According to HSE06 ΔSCF on r2SCAN+rVV10 geometries, a surface O atom (bonded to H and 2 Al, and to Ti of the adsorbate; level with the adsorbate-free surface's top heavy atom) beside the adsorbed product of the step O-H* + O-TiCl3* → (O)2TiCl2* + HCl (earlier: TiCl4 binds at O-H and loses Cl as HCl) on hydroxylated α-Al2O3(0001), with 15.3 bridging OH per nm² (coverage 0.73 per nm²) (remark: its lab check passed, but had no case like this; the product may have lower forms) has a core-level O 1s binding energy (from the vacuum level of the adsorbate-free surface, calibrated to one measured line) of 536.23 eV and a core-level O 1s binding-energy shift (relative to the substrate's own line) of 2.08 eV.

At the PBEsol ΔSCF on r2SCAN+rVV10 geometries level, a surface O atom (bonded to Si, and to Ru of the adsorbate; accepting an H bond from O; 0.5 Å below the adsorbate-free surface's top heavy atom) beside the adsorbed product of the step O-Ru(C5H5)* + O3 → O-Ru(C5H5O3)* (earlier: RuCp2 binds at O-H and loses Cp as CpH) on α-cristobalite SiO2(101) surface with 4.9 single silanol groups per nm² (at a coverage of 0.61/nm²) (remark: its lab check passed, but had no case like this; the product may have lower forms) shows a core-level O 1s binding energy (from the vacuum level of the adsorbate-free surface, calibrated to one measured line) of 536.32 eV and a core-level O 1s binding-energy shift (relative to the substrate's own line) of -1.63 eV.

According to r2SCAN ΔSCF on r2SCAN+rVV10 geometries, an O atom (bonded to H and C, and to In of the surface; donating an H bond to O) of intact adsorbed EtOH on bare bixbyite In2O3(111) (coverage 0.56 per nm²) has a core-level O 1s binding energy (from the vacuum level of the adsorbate-free surface, calibrated to one measured line) of 538.06 eV, a core-level O 1s binding-energy shift (relative to the substrate's own line) of 3.12 eV, an initial-state part of the O 1s shift (relative to the substrate's own line) of 1.43 eV and a final-state (screening) part of the O 1s shift (relative to the substrate's own line) of 1.69 eV.

At the RPBE ΔSCF on r2SCAN+rVV10 geometries level, an O atom (bonded to C; O-C 1.14 Å; one of 3 alike) of intact adsorbed Mo(CO)6 on Pd(111) (clean surface) (at a coverage of 0.95/nm²) (remark: its lab check passed, but had no case like this; at best metastable, as a reacted form is lower; a charge-transfer final state, so the main line may lie higher) shows a core-level O 1s binding energy (from the Fermi level, calibrated to one measured line) of 532.33 eV.

According to r2SCAN ΔSCF on r2SCAN+rVV10 geometries, a surface O atom (bonded to H and 3 Cu; donating an H bond to O; 0.2 Å below the adsorbate-free surface's top heavy atom) beside reacted CF3COOH (split into C2F3O2 (on Cu) and H (on O)) on bare Cu2O(111) (coverage 0.81 per nm²) (remark: its lab check passed, but had no case like this; another termination may be more stable; the surface is metastable, as it has a lower form; includes a rearrangement of the slab; other products may be lower) has a core-level O 1s binding energy (from the vacuum level of the adsorbate-free surface, calibrated to one measured line) of 537.05 eV, a core-level O 1s binding-energy shift (relative to the substrate's own line) of 1.32 eV, an initial-state part of the O 1s shift (relative to the substrate's own line) of 0.49 eV and a final-state (screening) part of the O 1s shift (relative to the substrate's own line) of 0.83 eV.

At the r2SCAN ΔSCF on r2SCAN+rVV10 geometries level, an O atom (bonded to C, and to 3 Mo of the surface) of intact adsorbed Ru(acac)3 on Mo(110) (clean surface) (at a coverage of 0.65/nm²) (remark: its lab check passed, but had no case like this; partly dissociated, with a bond stretched by over 18%; at best metastable, as a reacted form is lower) shows a core-level O 1s binding energy (from the Fermi level, calibrated to one measured line) of 532.02 eV.

At the PBEsol ΔSCF on r2SCAN+rVV10 geometries level, an O atom (bonded to H and C, and to Ga of the surface) of intact adsorbed iPrOH on bare, unpassivated (110) In0.5Ga0.5As (at a coverage of 0.69/nm²) (remark: its lab check passed, but had no case like this; the alloy is an ordered stand-in) shows a core-level O 1s binding energy (from the vacuum level of the adsorbate-free surface, calibrated to one measured line) of 538.03 eV.

At the r2SCAN ΔSCF on r2SCAN+rVV10 geometries level, an O atom (in COS; bonded to C, and to Si of the surface) of reacted COS (inserted into a surface Si-Si bond) on Si(100)-2×1 surface saturated with H–Si–Si–OH dimers, all oriented the same way within a row (at a coverage of 0.85/nm²) (remark: its lab check passed, but had no case like this; the surface is metastable, as it has a lower form; other products may be lower) shows a core-level O 1s binding energy (from the vacuum level of the adsorbate-free surface, calibrated to one measured line) of 536.74 eV.

According to HSE06 ΔSCF on r2SCAN+rVV10 geometries, a surface O atom (bonded to H and Al, and to In of the adsorbate; donating an H bond to O; level with the adsorbate-free surface's top heavy atom) beside the adsorbed product of the step O-H* + InMe3 → O-InMe2* + CH4 on AlN(10-10), with one OH on each top Al and one H on each top N (coverage 1.08 per nm²) (remark: its lab check passed, but had no case like this; the surface is metastable, as it has a lower form; the product may have lower forms) has a core-level O 1s binding energy (from the vacuum level of the adsorbate-free surface, calibrated to one measured line) of 536.96 eV.

At the PBEsol ΔSCF on r2SCAN+rVV10 geometries level, an O atom (in CO2; bonded to C, and to Hf of the surface) of reacted CO2 (turned into CH2NO2 (with NH2 from the slab, on Hf)) on amine-functionalized monoclinic HfO2(001) bearing 3.8 bridging NH2 and 3.8 bridging OH groups per square nanometer (at a coverage of 0.95/nm²) (remark: its lab check passed, but had no case like this; the surface is metastable, as it has a lower form; other products may be lower) shows a core-level O 1s binding energy (from the vacuum level of the adsorbate-free surface, calibrated to one measured line) of 536.45 eV and a core-level O 1s binding-energy shift (relative to the substrate's own line) of 1.64 eV.

According to HSE06 ΔSCF on r2SCAN+rVV10 geometries, a surface O atom (bonded to H, and to Al of the adsorbate; accepting an H bond from O; 1.0 Å above the adsorbate-free surface's top heavy atom) beside reacted AlMe2(OiPr) (turned into C5H14AlO2 (with OH from the slab, on Si)) on Si0.5Ge0.5(100) with all dimers as OH–Si–Ge–H, alternating in orientation along the row (at a coverage of 0.82/nm²) (remark: its lab check passed, but had no case like this; one random arrangement of the alloy; other products may be lower) has a core-level O 1s binding energy (from the vacuum level of the adsorbate-free surface, calibrated to one measured line) of 535.58 eV.

At the PBEsol ΔSCF on r2SCAN+rVV10 geometries level, a surface O atom (bonded to H and 3 Zn; donating an H bond to O; 1.6 Å below the adsorbate-free surface's top heavy atom) beside reacted EtSH (split into C2H5S (on Zn) and H2O (with OH from the slab, with no bond to the surface)) on hydroxylated wurtzite ZnO(10-10), with 3.0 terminal OH, 3.0 bridging OH and 3.0 H2O per nm² (coverage 0.75 per nm²) (remark: its lab check passed, but had no case like this; other products may be lower) shows a core-level O 1s binding energy (from the vacuum level of the adsorbate-free surface, calibrated to one measured line) of 536.49 eV and a core-level O 1s binding-energy shift (relative to the substrate's own line) of 1.44 eV.

At the HSE06 ΔSCF on r2SCAN+rVV10 geometries level, a surface O atom (bonded to 4 La; 1.1 Å below the adsorbate-free surface's top heavy atom) beside reacted H2S (split into SH (on La) and H (on O)) on bare h-La2O3(0001) (at a coverage of 0.83/nm²) (remark: its lab check passed, but had no case like this; other products may be lower; a little less sure, as it converged slowly) shows a core-level O 1s binding energy (from the vacuum level of the adsorbate-free surface, calibrated to one measured line) of 532.85 eV.

At the r2SCAN ΔSCF on r2SCAN+rVV10 geometries level, an O atom (in CO; bonded to C) of the adsorbed product of the step CCTBA → CO* + C11H10Co2O5* (CCTBA dissociates at its Co-C bond) on Pt(111) (clean surface) (at a coverage of 0.94/nm²) (remark: its lab check passed, but had no case like this; the program warned about the relaxation's electronic state; the product may have lower forms) shows a core-level O 1s binding energy (from the Fermi level, calibrated to one measured line) of 530.35 eV.

According to PBEsol ΔSCF on r2SCAN+rVV10 geometries, an O atom (bonded to C and Si; accepting an H bond from O) of intact adsorbed Si(nPr)(OMe)3 on hydroxylated anatase TiO2(001) slab with 4.7 terminally bound OH per nm² of surface (at a coverage of 0.78/nm²) (remark: its lab check passed, but had no case like this; the real surface's full reconstruction is left out) has a core-level O 1s binding energy (from the vacuum level of the adsorbate-free surface, calibrated to one measured line) of 537.68 eV and a core-level O 1s binding-energy shift (relative to the substrate's own line) of 1.99 eV.

At the r2SCAN ΔSCF on r2SCAN+rVV10 geometries level, a surface O atom (bonded to 2 Ga, and to Al of the adsorbate; 1.8 Å below the adsorbate-free surface's top heavy atom) beside the adsorbed product of the step O-H* + AlMe3 → O-AlMe2* + CH4 on OH-covered β-Ga2O3(010) (terminal hydroxyl density 5.8 nm⁻², bridging hydroxyl density 5.8 nm⁻²) (at a coverage of 0.73/nm²) (remark: its lab check passed, but had no case like this; the product may have lower forms) shows a core-level O 1s binding energy (from the vacuum level of the adsorbate-free surface, calibrated to one measured line) of 535.38 eV, a core-level O 1s binding-energy shift (relative to the substrate's own line) of -0.36 eV, an initial-state part of the O 1s shift (relative to the substrate's own line) of -0.64 eV and a final-state (screening) part of the O 1s shift (relative to the substrate's own line) of 0.28 eV.

According to PBEsol ΔSCF on r2SCAN+rVV10 geometries, a surface O atom (bonded to Zn and Ga, and to Si of the adsorbate; 0.5 Å below the adsorbate-free surface's top heavy atom) beside intact adsorbed SiH2(NEt2)2 on InGaZnO4 (amorphous, 6.9 surface OH per nm²) (at a coverage of 0.43/nm²) (remark: its lab check passed, but had no case like this; one small patch, and a learned potential made the glass; the surface is metastable, as it has a lower form; at best metastable, as a reacted form is lower; a bond of the surface opens) has a core-level O 1s binding energy (from the vacuum level of the adsorbate-free surface, calibrated to one measured line) of 535.53 eV and a core-level O 1s binding-energy shift (relative to the substrate's own line) of 0.89 eV.

According to r2SCAN ΔSCF on r2SCAN+rVV10 geometries, an O atom (in C4H13HfN2O; bonded to H and Hf, and to Zr of the surface) of the adsorbed product of the step O-Hf(NMe2)3* + H2O → O-Hf(NMe2)2(OH)* + HNMe2 (earlier: Hf(NMe2)4 binds at O-H and loses NMe2 as HNMe2) on hydroxylated monoclinic ZrO2(001) surface (7.5 bridging OH/nm²) (at a coverage of 0.93/nm²) (remark: its lab check passed, but had no case like this; the product may have lower forms) has a core-level O 1s binding energy (from the vacuum level of the adsorbate-free surface, calibrated to one measured line) of 536.72 eV, a core-level O 1s binding-energy shift (relative to the substrate's own line) of 1.70 eV, an initial-state part of the O 1s shift (relative to the substrate's own line) of 0.47 eV and a final-state (screening) part of the O 1s shift (relative to the substrate's own line) of 1.23 eV.

At the PBEsol ΔSCF on r2SCAN+rVV10 geometries level, a surface O atom (bonded to 2 H and 3 Mg; donating an H bond to Cl, donating an H bond to O; 0.2 Å above the adsorbate-free surface's top heavy atom) beside intact adsorbed BCl3 on hydroxylated MgO(111), with 13.1 bridging OH per nm² (coverage 1.09 per nm²) (remark: its lab check passed, but had no case like this; a bond of the surface opens) shows a core-level O 1s binding energy (from the vacuum level of the adsorbate-free surface, calibrated to one measured line) of 536.24 eV and a core-level O 1s binding-energy shift (relative to the substrate's own line) of 3.87 eV.

According to r2SCAN ΔSCF on r2SCAN+rVV10 geometries, an O atom (bonded to Mo) of intact adsorbed MoO2Cl2 on amorphous Ta2O5 with 4.7 OH per nm² (coverage 0.79 per nm²) (remark: its lab check passed, but had no case like this; one small patch, and a learned potential made the glass; the surface is metastable, as it has a lower form) has a core-level O 1s binding energy (from the vacuum level of the adsorbate-free surface, calibrated to one measured line) of 536.14 eV, a core-level O 1s binding-energy shift (relative to the substrate's own line) of 0.91 eV, an initial-state part of the O 1s shift (relative to the substrate's own line) of 1.15 eV and a final-state (screening) part of the O 1s shift (relative to the substrate's own line) of -0.24 eV.

According to PBEsol ΔSCF on r2SCAN geometries, an O atom (bonded to 2 Al at 1.84 to 1.88 Å and 2 W at 2.14 to 2.23 Å; 2.8 Å from the defect's centre; 1.7 Å into the amorphous Al2O3 from the electrode's outer plane) at H on O's site (1.5 Å into the amorphous Al2O3 from the electrode's outer plane) in a stack of W(110)–amorphous Al2O3–W(110) junction with O added at an areal density of 6.2 nm⁻² (remark: atoms' shifts narrowly missed their lab check; one small model of the interface; the stack has a lower, rebuilt form; includes a wider rearrangement of the stack; atoms move off their sites; the oxide's binding energies are probably too high) has a core-level O 1s binding energy (from the Fermi level, calibrated to one measured line) of 531.64 eV.

According to RPBE ΔSCF on r2SCAN+rVV10 geometries, an O atom (bonded to 3 Ir of the surface) of the adsorbed product of the step OMe* → O* + CH3* (earlier: OMe is adsorbed alone) on bare Ir(111) (coverage 0.98 per nm²) (remark: the product may have lower forms) has a core-level O 1s binding energy (from the Fermi level, calibrated to one measured line) of 530.26 eV.